Simulation summary

With PBEsol ΔSCF on r2SCAN+rVV10 geometries, we obtain for a surface Cu atom (bonded to O, and to N of the adsorbate; 0.3 Å below the adsorbate-free surface's top heavy atom) beside intact adsorbed SiMe3(NMe2) on clean Cu2O(111) surface (0.81 nm⁻² coverage) (remark: its lab check passed, but had no case like this; another termination may be more stable; the surface is metastable, as it has a lower form; less sure for a transition metal in a compound) a Cu 2p3/2 BE shift from the substrate signal of 0.30 eV.
Calculations on a Cu atom (in CuH3N2; bonded to N, and to O of the surface) of the adsorbed product of the step O-Cu(hfac)* + N2H4 → O-Cu(NHNH2)* + Hhfac (earlier: Cu(hfac)2 binds at O-H and loses hfac as Hhfac) on low-cristobalite SiO2 (101) facet terminated by single silanols at 4.9/nm² (0.61 nm⁻² coverage) with PBEsol ΔSCF on r2SCAN+rVV10 geometries (remark: not checked against measurements; the product may have lower forms; less sure for a transition metal in a compound) yield a core-level Cu 2p3/2 binding-energy shift (relative to Cu bonded to 2 O and 2 C in gaseous Cu(hfac)(vtms)) of -0.55 eV.